Calculated properties

Compound	Space group	Functional	Result
triclinic C₁₁H₁₂N₂OS	P1̄, triclinic	HSE	theoretical least direct gap 4.27 eV; theoretical band gap with spin-orbit coupling 4.22 eV
triclinic C₂H₄N₈O₆	P1̄, triclinic	r2SCAN+rVV10	elastic constant (C44) 9.2 GPa; elastic constant (C55) 6.3 GPa; elastic constant (C66) 9.0 GPa; elastic constant (C14) 5.3 GPa; elastic constant (C15) -0.8 GPa; elastic constant (C16) -0.9 GPa
Pb2GeF8	C2/m	r2SCAN shifted to the HSE06 gap + SOC	refractive index at 589 nm (along b) 1.66; refractive index at 589 nm (nearly perpendicular to the bc plane) 1.69; refractive index at 589 nm (at 7° from c) 1.69
Ba2MgPt4Ga3	P-4m2	r²SCAN	states at the Fermi level 0.47 per eV per atom
tetragonal LaCo₂As₂	I4/mmm, tetragonal	r²SCAN	quadrupole coupling size (Co) 31.8 MHz; highest NQR line (Co) 6.82 MHz; field gradient Vzz (As) 11.8 ×10²¹ V/m²; field gradient's asymmetry (As) 0.00; quadrupole coupling size (As) 88.4 MHz; highest NQR line (As) 44.2 MHz
monoclinic K₂CaPbBr₆	P2₁/c, monoclinic	r2SCAN+rVV10	band centre from the valence band top (filled shells, Br 4p) -1.30 eV
rhombohedral BaScTe₂	R3̄m, rhombohedral	r2SCAN+rVV10	theoretical band gap with spin-orbit coupling 0.00 eV
trigonal RbTlCdCl₆	P312, trigonal	r2SCAN+rVV10	field gradient Vzz (Rb) -1.87 ×10²¹ V/m²; field gradient's asymmetry (Rb) 0.00; quadrupole coupling size (Rb) 6.05 MHz; highest NQR line (Rb) 3.03 MHz; field gradient Vzz (Tl) -0.30 ×10²¹ V/m²; field gradient's asymmetry (Tl) 0.00
Fr3Rb2AuSb2	R-3m	r2SCAN+rVV10	theoretical least direct gap 1.55 eV; theoretical band gap with spin-orbit coupling 1.05 eV; theoretical least direct gap with spin-orbit coupling 1.37 eV
tetragonal Y₂Sb	P4/nmm, tetragonal	r2SCAN+rVV10	nearest neighbours (Y–Sb) 3.11 Å; nearest neighbours (Y–Y) 3.16 Å
rhombohedral Cs₂TlGa₃F₁₂	R3̄m, rhombohedral	r²SCAN	electron mass (in the ab plane) 1.0 m_e; electron mass (along c) 17 m_e
rhombohedral Ba₂Pt₃RhO₁₂	R3̄m, rhombohedral	r²SCAN	mean Bader charge (Ba) 1.71 e; mean Bader charge (Pt) 1.86 e; mean Bader charge (Rh) 1.83 e; mean Bader charge (O) -0.90 e